Relaxed structures from a DFT study of Li on Zn's site at the Zn core of the 30° Shockley partial in ZnS (F-43m)

They can include metastable forms and reference structures, such as a clean host or a free molecule. Learned potentials proposed many of the starting structures, and made any amorphous part.

The defect in the dipole's cell (LiS288Zn287, charge -1), relaxed in r2SCAN:
576
Lattice="20.4859 -18.6917 0.9476 19.2474 18.6917 -1.1336 0 0 15.2456" pbc="T T T"
Zn 12.668 9.683 -0.464
Zn 25.906 9.763 -0.525
S 12.689 12.036 -0.469
S 25.897 12.073 -0.488
S 21.558 5.833 -0.36
Zn 17.11 6.579 -0.362
Zn 23.739 6.636 -0.418
S 17.102 8.92 -0.399
S 23.716 8.956 -0.44
Zn 19.301 9.711 -0.393
S 19.314 12.044 -0.378
Zn 14.906 12.806 -0.393
Zn 21.517 12.845 -0.404
Zn 21.619 3.505 -0.273
S 21.551 15.175 -0.341
Zn 17.167 15.944 -0.307
S 24.02 -0.403 -0.073
Zn 19.612 0.386 -0.087
Zn 26.153 0.439 -0.102
Zn 12.994 0.327 -0.022
S 22.006 -3.502 0.092
Zn 17.56 -2.728 0.092
Zn 24.201 -2.741 0.114
S 15.392 -3.517 0.167
S 28.748 -3.445 0.215
Zn 28.741 -5.821 0.303
S 13.266 -6.653 0.358
Zn 11.036 -2.732 0.39
Zn 30.993 -2.72 0.53
Zn 8.857 -5.838 0.554
S 8.84 -3.542 0.639
S 35.439 -3.55 0.619
Zn 4.515 -2.708 0.742
Zn 35.584 0.363 0.743
S 4.586 -0.375 0.849
S 31.139 -0.393 0.808
S 37.778 -0.412 0.759
Zn 2.423 0.409 0.912
Zn 9.138 0.308 0.958
S 35.757 2.703 0.981
Zn 4.836 3.515 1.093
Zn 31.491 3.61 1.092
S 9.329 2.675 1.219
S 31.442 5.913 1.199
Zn 7.125 6.593 1.252
Zn 29.252 0.616 1.35
S 29.26 2.872 1.372
S 11.564 5.76 1.414
Zn 27.03 6.685 1.361
S 13.778 8.903 1.45
S 27.014 8.99 1.371
Zn 24.812 12.869 1.429
Zn 11.576 3.372 1.462
S 24.856 5.858 1.486
Zn 13.768 6.546 1.494
Zn 20.435 6.608 1.543
S 20.414 8.938 1.511
Zn 15.984 9.683 1.503
Zn 22.609 9.738 1.471
S 16.008 12.026 1.513
S 22.611 12.062 1.494
Zn 18.215 12.819 1.531
S 16.123 2.706 1.608
S 22.74 2.718 1.643
Zn 18.305 3.485 1.636
Zn 24.894 3.541 1.565
S 18.245 5.821 1.551
S 18.261 15.155 1.592
Zn 20.472 15.961 1.574
S 20.734 -0.399 1.833
S 27.3 -0.381 1.837
Zn 16.316 0.372 1.821
Zn 22.898 0.394 1.818
S 14.17 -0.413 1.887
S 23.089 -15.945 2.024
S 18.689 -3.506 2.005
S 25.356 -3.49 2.038
Zn 20.871 -2.731 1.986
Zn 18.701 -15.182 2.056
S 18.77 -12.845 2.129
S 25.379 -12.829 2.117
Zn 20.973 -12.057 2.101
S 20.991 -9.718 2.12
Zn 23.196 -8.945 2.126
S 16.558 -6.617 2.148
S 23.188 -6.601 2.09
Zn 18.745 -5.835 2.09
Zn 25.394 -5.843 2.126
Zn 14.261 -2.731 2.069
Zn 27.568 -2.743 2.079
Zn 14.41 -12.044 2.21
S 27.625 -9.736 2.192
Zn 16.586 -8.939 2.166
S 29.851 -6.611 2.227
S 14.394 -9.73 2.253
Zn 29.841 -8.979 2.281
Zn 12.16 -5.87 2.271
S 12.126 -3.583 2.259
Zn 9.973 -8.933 2.394
S 9.954 -6.631 2.443
Zn 32.079 -5.875 2.379
S 32.114 -3.524 2.434
Zn 34.351 -2.76 2.521
S 5.58 -3.507 2.634
Zn 7.795 -2.695 2.565
S 7.838 -0.388 2.746
S 34.481 -0.418 2.679
Zn 32.333 0.418 2.666
Zn 38.879 0.392 2.664
S 1.322 -0.392 2.811
Zn 5.707 0.406 2.76
Zn 34.693 3.506 2.886
S 5.934 2.746 3
S 32.481 2.732 3.004
Zn 8.204 3.437 3.109
Zn 30.35 6.684 3.113
S 8.223 5.809 3.165
Zn 28.13 3.637 3.274
S 28.141 5.927 3.262
Zn 10.449 6.546 3.303
S 10.457 8.917 3.252
Zn 12.67 9.679 3.348
Zn 25.906 9.763 3.288
S 12.693 12.034 3.344
S 25.897 12.073 3.324
S 12.768 2.667 3.411
S 14.913 5.802 3.411
Zn 17.11 6.579 3.45
Zn 23.738 6.637 3.393
S 17.102 8.92 3.413
S 23.715 8.956 3.372
Zn 19.302 9.71 3.418
S 19.315 12.044 3.433
Zn 14.91 12.803 3.417
Zn 21.518 12.845 3.407
S 26.01 2.749 3.48
Zn 14.955 3.452 3.492
Zn 21.618 3.506 3.54
S 21.557 5.833 3.452
S 21.552 15.174 3.471
Zn 17.177 15.938 3.504
S 19.445 2.715 3.556
S 10.935 -0.541 3.699
S 17.448 -0.4 3.742
S 24.02 -0.402 3.743
Zn 19.611 0.386 3.725
Zn 26.151 0.442 3.714
Zn 12.994 0.327 3.789
Zn 21.999 -15.17 3.934
S 22.008 -3.502 3.903
Zn 17.56 -2.728 3.903
Zn 24.202 -2.74 3.924
S 19.787 -15.963 3.957
S 22.068 -12.829 4.004
Zn 17.68 -12.06 4.038
Zn 24.283 -12.058 4.022
S 24.307 -9.709 4.035
Zn 19.882 -8.945 4.026
S 19.864 -6.611 3.997
S 26.529 -6.593 4.044
Zn 22.06 -5.84 3.989
S 15.392 -3.517 3.979
S 28.753 -3.441 4.025
S 15.48 -12.856 4.107
S 17.685 -9.73 4.067
Zn 26.523 -8.953 4.088
Zn 15.441 -5.834 4.056
Zn 28.743 -5.823 4.114
Zn 13.289 -8.956 4.166
S 13.266 -6.652 4.17
Zn 11.036 -2.732 4.202
S 11.078 -9.705 4.291
Zn 31.001 -2.764 4.332
Zn 8.857 -5.837 4.366
S 35.442 -3.545 4.429
S 8.84 -3.541 4.45
Zn 4.516 -2.708 4.553
S 31.189 -0.396 4.605
S 37.773 -0.412 4.562
Zn 35.598 0.38 4.59
S 4.587 -0.375 4.661
Zn 2.425 0.41 4.723
Zn 9.138 0.308 4.769
S 35.748 2.71 4.792
Zn 4.837 3.515 4.904
Zn 31.477 3.593 4.921
S 9.329 2.675 5.03
S 31.446 5.893 5
Zn 29.269 0.619 5.139
Zn 7.125 6.592 5.063
S 29.257 2.867 5.174
S 11.564 5.76 5.225
Zn 27.026 6.686 5.178
S 27.012 8.99 5.185
Zn 24.812 12.869 5.241
Zn 11.576 3.372 5.273
S 24.854 5.858 5.299
Zn 13.768 6.544 5.305
S 13.779 8.901 5.262
S 20.414 8.938 5.323
Zn 15.984 9.683 5.314
Zn 22.608 9.738 5.283
S 16.008 12.028 5.324
S 22.611 12.062 5.306
Zn 18.216 12.818 5.343
S 16.122 2.706 5.42
Zn 18.305 3.485 5.448
Zn 24.893 3.542 5.379
S 18.244 5.821 5.363
Zn 20.434 6.608 5.355
S 18.261 15.155 5.405
Zn 20.473 15.961 5.386
S 22.739 2.719 5.455
S 20.735 -0.4 5.646
S 27.327 -0.384 5.644
Zn 16.315 0.372 5.633
Zn 22.898 0.394 5.633
S 14.17 -0.413 5.699
S 23.089 -15.944 5.836
S 18.689 -3.507 5.816
S 25.36 -3.489 5.849
Zn 20.871 -2.731 5.796
Zn 18.706 -15.179 5.867
S 18.765 -12.844 5.939
S 25.379 -12.829 5.929
Zn 20.971 -12.057 5.911
S 20.989 -9.718 5.931
Zn 23.195 -8.945 5.937
S 23.188 -6.601 5.901
Zn 18.744 -5.836 5.9
Zn 25.395 -5.843 5.938
Zn 27.573 -2.751 5.896
Zn 14.261 -2.731 5.88
Zn 14.412 -12.049 6.021
S 27.625 -9.736 6.003
Zn 16.585 -8.942 5.977
S 16.557 -6.62 5.959
S 29.851 -6.612 6.039
S 14.393 -9.737 6.062
Zn 29.841 -8.982 6.092
Zn 12.16 -5.87 6.083
S 12.126 -3.583 6.071
Zn 9.971 -8.931 6.21
Zn 32.078 -5.883 6.192
S 32.114 -3.525 6.245
S 9.954 -6.63 6.256
Zn 34.354 -2.769 6.338
S 5.58 -3.507 6.446
Zn 7.795 -2.695 6.376
S 34.492 -0.423 6.496
Zn 32.361 0.428 6.521
Zn 38.876 0.392 6.476
S 1.319 -0.392 6.62
S 7.838 -0.388 6.557
Zn 5.708 0.406 6.571
Zn 34.699 3.516 6.71
S 5.934 2.746 6.811
S 32.486 2.736 6.819
Zn 8.204 3.436 6.921
Zn 30.353 6.672 6.921
S 8.223 5.807 6.976
Zn 28.133 3.626 7.097
S 28.144 5.917 7.071
Zn 10.449 6.544 7.114
S 10.457 8.915 7.063
Zn 25.904 9.765 7.1
S 25.896 12.074 7.136
S 12.767 2.667 7.222
S 14.912 5.802 7.224
Zn 23.736 6.637 7.207
S 17.101 8.92 7.224
S 23.714 8.957 7.184
Zn 12.67 9.675 7.16
Zn 19.301 9.71 7.23
S 12.693 12.029 7.155
S 19.314 12.044 7.246
Zn 14.909 12.801 7.231
Zn 21.517 12.845 7.219
S 26.013 2.742 7.289
Zn 14.955 3.453 7.304
S 21.555 5.833 7.264
Zn 17.109 6.58 7.261
S 21.552 15.174 7.282
Zn 17.176 15.937 7.318
S 19.444 2.714 7.368
Zn 21.617 3.506 7.352
S 10.935 -0.541 7.51
Zn 19.61 0.386 7.537
Zn 26.167 0.435 7.528
S 17.448 -0.401 7.553
S 24.031 -0.402 7.552
Zn 12.994 0.328 7.601
Zn 21.997 -15.17 7.745
S 22.008 -3.502 7.713
Zn 17.56 -2.729 7.714
Zn 24.202 -2.741 7.736
S 19.783 -15.964 7.768
S 22.065 -12.83 7.814
Zn 24.281 -12.059 7.833
S 24.305 -9.711 7.846
Zn 19.882 -8.945 7.838
S 19.864 -6.611 7.808
Zn 22.059 -5.841 7.8
S 15.392 -3.519 7.79
S 28.752 -3.447 7.839
S 15.48 -12.852 7.92
Zn 17.682 -12.058 7.852
S 17.684 -9.729 7.879
Zn 26.522 -8.956 7.9
S 26.527 -6.595 7.855
Zn 15.44 -5.836 7.867
Zn 28.742 -5.83 7.93
Zn 13.289 -8.96 7.978
S 13.266 -6.656 7.981
Zn 11.036 -2.731 8.014
S 11.08 -9.715 8.099
Zn 8.855 -5.836 8.178
S 35.44 -3.546 8.244
Zn 31 -2.773 8.152
S 8.84 -3.541 8.262
Zn 4.516 -2.708 8.365
S 31.194 -0.406 8.388
S 37.775 -0.414 8.374
Zn 35.602 0.378 8.425
S 4.587 -0.375 8.471
Zn 2.425 0.409 8.533
Zn 9.138 0.308 8.582
S 35.748 2.71 8.608
Zn 4.836 3.514 8.715
S 9.328 2.675 8.842
Zn 31.478 3.59 8.756
S 31.447 5.89 8.811
Zn 7.124 6.589 8.874
Zn 29.287 0.603 8.987
S 29.261 2.855 8.991
S 11.563 5.76 9.037
Zn 27.027 6.684 8.987
S 27.013 8.988 8.994
Zn 11.576 3.372 9.085
S 24.855 5.855 9.108
Zn 13.767 6.545 9.118
S 13.777 8.903 9.076
S 20.413 8.939 9.135
Zn 15.983 9.683 9.127
Zn 22.607 9.739 9.095
S 16.007 12.026 9.137
S 22.61 12.062 9.118
Zn 24.811 12.869 9.053
S 16.122 2.706 9.231
Zn 24.896 3.539 9.191
S 18.243 5.821 9.174
Zn 20.433 6.608 9.167
Zn 18.214 12.819 9.155
S 18.26 15.155 9.217
Zn 20.471 15.961 9.198
S 22.741 2.718 9.265
Zn 18.304 3.485 9.26
Zn 16.314 0.372 9.444
Zn 22.901 0.393 9.44
S 14.169 -0.413 9.51
S 20.737 -0.4 9.455
S 27.331 -0.391 9.458
S 23.087 -15.945 9.647
S 18.689 -3.507 9.627
Zn 20.871 -2.732 9.608
Zn 18.706 -15.179 9.682
S 25.377 -12.831 9.739
Zn 20.97 -12.058 9.724
S 20.988 -9.719 9.743
Zn 23.193 -8.947 9.749
S 23.185 -6.603 9.712
Zn 18.744 -5.836 9.712
S 25.354 -3.493 9.659
Zn 27.568 -2.76 9.713
Zn 14.261 -2.732 9.691
S 18.764 -12.845 9.752
Zn 14.413 -12.05 9.841
S 27.623 -9.74 9.814
Zn 16.585 -8.942 9.79
S 16.557 -6.62 9.77
Zn 25.392 -5.847 9.75
S 14.392 -9.738 9.874
Zn 29.84 -8.987 9.904
S 29.849 -6.62 9.851
Zn 12.16 -5.871 9.894
S 12.126 -3.584 9.882
Zn 9.972 -8.935 10.018
Zn 32.077 -5.889 10.005
S 9.954 -6.633 10.066
S 32.112 -3.539 10.054
Zn 34.347 -2.766 10.157
Zn 7.795 -2.694 10.188
S 5.58 -3.506 10.258
S 34.49 -0.425 10.313
Zn 38.882 0.392 10.289
S 1.323 -0.392 10.429
S 7.837 -0.388 10.369
Zn 5.707 0.406 10.383
Zn 32.351 0.416 10.357
Zn 34.697 3.506 10.537
S 5.934 2.746 10.622
S 32.485 2.731 10.642
Zn 8.204 3.436 10.732
Zn 30.354 6.674 10.735
S 8.223 5.807 10.788
Zn 28.138 3.629 10.914
S 28.144 5.92 10.879
Zn 10.449 6.544 10.926
S 10.456 8.915 10.876
Zn 25.905 9.763 10.911
S 25.897 12.072 10.947
S 12.767 2.667 11.034
S 14.912 5.802 11.035
Zn 23.738 6.636 11.017
S 17.101 8.92 11.036
S 23.715 8.956 10.995
Zn 12.668 9.681 10.974
Zn 19.301 9.711 11.042
S 12.688 12.034 10.973
Zn 14.905 12.804 11.043
Zn 21.516 12.846 11.031
S 26.016 2.741 11.099
Zn 14.955 3.452 11.115
S 21.557 5.833 11.074
Zn 17.109 6.58 11.073
S 19.313 12.044 11.057
S 21.551 15.175 11.094
Zn 17.168 15.942 11.129
S 19.445 2.714 11.178
Zn 21.618 3.506 11.162
S 10.935 -0.542 11.321
Zn 19.611 0.385 11.346
Zn 26.164 0.432 11.34
S 17.448 -0.401 11.364
S 24.028 -0.403 11.361
Zn 12.994 0.327 11.412
S 22.007 -3.503 11.525
Zn 17.56 -2.728 11.526
Zn 24.201 -2.742 11.548
S 19.784 -15.963 11.58
Zn 21.997 -15.171 11.557
S 22.065 -12.831 11.626
Zn 24.281 -12.062 11.644
S 19.863 -6.612 11.62
Zn 22.059 -5.841 11.612
S 15.392 -3.518 11.601
S 28.728 -3.475 11.65
S 15.48 -12.856 11.735
Zn 17.679 -12.06 11.668
S 17.684 -9.73 11.691
S 24.302 -9.714 11.658
Zn 26.519 -8.962 11.712
Zn 19.882 -8.946 11.65
S 26.519 -6.605 11.667
Zn 15.44 -5.835 11.679
Zn 28.733 -5.844 11.742
Zn 13.289 -8.959 11.79
S 13.266 -6.654 11.791
Zn 11.036 -2.732 11.825
S 11.08 -9.713 11.908
Zn 30.969 -2.77 11.943
Zn 8.856 -5.838 11.988
S 35.438 -3.551 12.055
S 8.84 -3.542 12.073
S 31.089 -0.449 12.1
Zn 4.514 -2.708 12.177
S 37.784 -0.412 12.178
S 4.586 -0.375 12.283
Zn 2.422 0.408 12.347
Zn 35.598 0.365 12.271
Zn 9.137 0.307 12.393
S 35.751 2.71 12.429
Zn 4.836 3.514 12.527
Zn 31.504 3.586 12.611
S 31.446 5.896 12.62
Zn 29.264 0.617 12.742
S 9.328 2.675 12.653
Zn 7.125 6.591 12.686
S 29.263 2.867 12.803
S 11.563 5.76 12.849
Zn 27.03 6.683 12.798
S 27.014 8.988 12.805
Zn 11.576 3.372 12.897
S 24.857 5.856 12.919
Zn 13.767 6.545 12.929
S 13.778 8.902 12.886
S 20.414 8.938 12.946
Zn 15.984 9.684 12.938
Zn 22.608 9.738 12.906
S 16.007 12.026 12.948
S 22.61 12.062 12.929
Zn 24.812 12.869 12.864
S 16.122 2.706 13.043
Zn 24.897 3.539 12.999
S 18.244 5.821 12.985
Zn 20.434 6.608 12.978
Zn 18.213 12.821 12.966
S 18.258 15.156 13.028
Zn 20.469 15.962 13.009
S 22.741 2.718 13.075
Zn 18.305 3.485 13.071
Zn 22.899 0.393 13.25
S 14.17 -0.413 13.321
S 20.735 -0.4 13.266
S 27.32 -0.386 13.274
Zn 16.315 0.372 13.255
S 18.689 -3.507 13.439
Zn 20.871 -2.732 13.419
S 23.088 -15.945 13.458
Zn 18.698 -15.181 13.496
Zn 20.972 -12.057 13.535
S 23.186 -6.603 13.525
Zn 18.744 -5.835 13.524
S 25.354 -3.492 13.472
Zn 27.568 -2.751 13.521
Zn 14.261 -2.731 13.503
S 18.769 -12.844 13.564
S 25.378 -12.83 13.551
S 20.99 -9.718 13.554
S 27.625 -9.738 13.626
Zn 16.585 -8.94 13.602
Zn 23.195 -8.946 13.56
S 16.557 -6.618 13.582
Zn 25.392 -5.845 13.562
Zn 14.41 -12.048 13.656
S 14.393 -9.733 13.685
Zn 29.841 -8.98 13.716
S 29.852 -6.614 13.664
Zn 12.16 -5.87 13.705
S 12.126 -3.583 13.693
Zn 9.973 -8.934 13.829
Zn 32.074 -5.851 13.817
S 9.954 -6.632 13.877
S 32.104 -3.505 13.867
Zn 7.795 -2.695 13.999
Zn 34.358 -2.716 13.962
S 5.58 -3.507 14.069
S 34.487 -0.421 14.114
Li 32.301 0.402 14.095
Zn 38.873 0.385 14.102
S 1.32 -0.392 14.244
S 7.837 -0.388 14.18
Zn 5.707 0.406 14.194
Zn 34.663 3.52 14.345
S 5.934 2.746 14.434
S 32.5 2.747 14.473
Zn 8.204 3.437 14.544
Zn 30.358 6.675 14.543
S 8.223 5.808 14.6
Zn 28.138 3.626 14.72
S 28.146 5.92 14.692
Zn 10.449 6.545 14.737
S 10.457 8.916 14.688
S 12.767 2.667 14.845
S 14.912 5.802 14.846
S 26.011 2.746 14.911
Zn 14.955 3.452 14.927
S 19.445 2.714 14.99
S 10.935 -0.541 15.133
S 17.449 -0.401 15.176
S 19.786 -15.967 15.391
Zn 21.996 -15.172 15.368
S 22.067 -12.831 15.437
S 19.865 -6.609 15.432
Zn 22.06 -5.84 15.424
S 15.492 -12.838 15.546
Zn 17.685 -12.052 15.477
Zn 24.282 -12.059 15.456
S 17.689 -9.722 15.502
S 24.306 -9.711 15.469
Zn 26.523 -8.954 15.522
Zn 19.885 -8.942 15.461
S 26.527 -6.595 15.478
Zn 15.441 -5.834 15.49
Zn 13.289 -8.958 15.601
S 11.08 -9.71 15.721
